With GGA-PBE, we obtain for the (100) surface of SnGeSi4 [Imm2] (4.0 Å film, hydrogen-capped) an electron affinity χ of 3.26 eV. With SCAN, we obtain for the (111) surface of Fe [Fm-3m] (17.7 Å film) (remark: doubtful) a work function of 5.29 eV. Measurements on Fe (Im-3m) find a work function of 4.3 eV (single crystal, (111) face). With SevenNet-0 (machine-learned potential), we obtain for a neutral Te vacancy in KLaTe2 [R-3m] (28-atom cell, from the pure elements) a formation enthalpy of 2.22 eV. With LAK, we obtain for the point defect In(Si) (site 2 of 3) in trigonal C2 Si1 Ti1 [P3m1, No. 156] (1 in every 9 substituted) (remark: doubtful: it includes the strain energy of another functional's geometry) a substitution energy E_sub of 3.24 eV. Calculations on tetragonal Al4 Cu1 Ru1 [P4/nmm, No. 129] with GGA-PBE yield an enthalpy of formation of -0.26 eV/atom. Calculations on the (001) rock salt HfC surface [Fm3̄m, No. 225] (slab thickness = 4.6 Å) with GGA-PBEsol yield a surface energy of 2.09 J/m^2. When HfC (phase not stated) is measured, the mean surface energy is 1.825 J/m² (1773 K, multiphase equilibrium). With r2SCAN meta-GGA, we obtain for hexagonal C1 Hf1 N1 Nb1 [P6̄m2, No. 187] an electronic DOS in a window of about ±0.4 eV centered on the Fermi energy of 0.155 states/eV per atom. With HSE03, we obtain for the (100) surface of Ge3Si [P-4m2] (5.9 Å film, hydrogen-capped) an electron affinity χ of 2.98 eV.